{"compound": "YSc₅InN₇ (yttrium scandium indium nitride)", "space_group": "R3m, rhombohedral", "system": "V_N⁰ center (site 2 of 7), 42-atom host supercell", "method": "DFT (r2SCAN)", "average displacement of first-nearest-neighbor atoms away from the defect site [Å]": 0.086, "largest host-atom relaxation distance [Å]": 0.111}
{"compound": "Sr2Zn4Ga3Ge", "space_group": "C222", "system": "neutral Zn-on-Ga antisite (5-fold site), 30-atom cell", "method": "DFT (r2SCAN)", "average displacement of first-nearest-neighbor atoms away from the defect site [Å]": 0.011, "largest host-atom relaxation distance [Å]": 0.030}
{"compound": "HfZr₂Pd₄As₄ (hafnium zirconium palladium arsenide)", "space_group": "P1, triclinic", "system": "Pd_Zr⁰ center (5-fold site), 33-atom host supercell", "method": "DFT (r2SCAN)", "average displacement of first-nearest-neighbor atoms away from the defect site [Å]": 0.008, "largest host-atom relaxation distance [Å]": 0.130}
{"compound": "Fr₂MoCl₆ (francium molybdenum chloride)", "space_group": "Fm-3m, cubic", "system": "V_Mo⁰ center, 36-atom host supercell", "method": "DFT (r2SCAN)", "average displacement of first-nearest-neighbor atoms away from the defect site [Å]": 0.706, "largest host-atom relaxation distance [Å]": 0.706}
{"compound": "Ga2PAs", "space_group": "P1", "system": "neutral As-on-P antisite (site 2 of 4), 32-atom cell", "method": "DFT (r2SCAN)", "average displacement of first-nearest-neighbor atoms away from the defect site [Å]": 0.059, "largest host-atom relaxation distance [Å]": 0.066}
{"compound": "BaH2Cu3V2O10", "space_group": "C2/m", "system": "neutral Cu vacancy (2-fold site), 36-atom cell", "method": "DFT (r2SCAN)", "remark": "not the ground state", "average displacement of first-nearest-neighbor atoms away from the defect site [Å]": -0.131, "largest host-atom relaxation distance [Å]": 0.395}
{"compound": "TaNbV₂O₁₀ (tantalum niobium vanadium oxide)", "space_group": "P1, triclinic", "system": "v_O⁰ center (site 7 of 10), 28-atom host supercell", "method": "hybrid DFT (HSE06)", "average displacement of first-nearest-neighbor atoms away from the defect site [Å]": 0.798, "largest host-atom relaxation distance [Å]": 0.800}
{"compound": "HfTa2NbC4", "space_group": "Pmm2", "system": "neutral Ta vacancy (site 1 of 2), 32-atom cell", "method": "DFT (r2SCAN)", "average displacement of first-nearest-neighbor atoms away from the defect site [Å]": 0.056, "largest host-atom relaxation distance [Å]": 0.065}
{"compound": "Ba2Pt3ZnSi4", "space_group": "P-4m2", "system": "neutral Zn-on-Pt antisite (5-fold site), 30-atom cell", "method": "DFT (r2SCAN)", "average displacement of first-nearest-neighbor atoms away from the defect site [Å]": 0.172, "largest host-atom relaxation distance [Å]": 0.263}
{"compound": "intermetallic TiAl", "space_group": "P3m1, trigonal", "system": "Al_Ti⁰ center (site 5 of 5), 40-atom host supercell", "method": "DFT (r2SCAN)", "average displacement of first-nearest-neighbor atoms away from the defect site [Å]": 0.005, "largest host-atom relaxation distance [Å]": 0.036}
{"compound": "W₅MoN₆ (tungsten molybdenum nitride)", "space_group": "P3m1, trigonal", "system": "V_W⁰ center (site 5 of 5), 48-atom host supercell", "method": "DFT (r2SCAN)", "average displacement of first-nearest-neighbor atoms away from the defect site [Å]": -0.023, "largest host-atom relaxation distance [Å]": 0.152}
{"compound": "intermetallic Pd₁₅AuSn₄", "space_group": "P4/mmm, tetragonal", "system": "V_Pd⁰ center (site 1 of 6), 40-atom host supercell", "method": "DFT (r2SCAN)", "average displacement of first-nearest-neighbor atoms away from the defect site [Å]": -0.032, "largest host-atom relaxation distance [Å]": 0.064}